potassium metaniobate (KNbO3) (Amm2) by GW (G₀W₀@PBEsol) -> calculated smallest direct gap 4.177 eV